Formula; Symmetry; Case; Method; Remark; Result
In₂SiGeO₇; No. 8; +1.6% axial strain along [001] at fixed cross-section; PBEsol; -; "⟨dNN⟩ 1.769 Å; distance from oxygen to the closest atom in its first coordination shell 1.617 Å; maximum distance from O to its first-shell neighbors 1.766 Å"
Ga₅N₄As; No. 160; -; PET-OMat-S (machine-learned potential); -; "isotropic shear modulus μ (Hill approximation) 63.83 GPa; VRH-averaged elastic modulus E 163.4 GPa; c11 211.3 GPa; c12 70.51 GPa; c13 76.67 GPa; c33 248.5 GPa"
SnGeSe₂; No. 26; (001) biaxial strain, ε∥ = +1%, ε⊥ = 0; LDA; doubtful; me* 0.27 m₀
CdSiN₂; No. 160; in the unit cell of ZnSiN₂; PBEsol; -; "⟨dNN⟩ 1.759 Å; mean distance d_avg of the 4 nearest atoms from the Cd site 2.050 Å"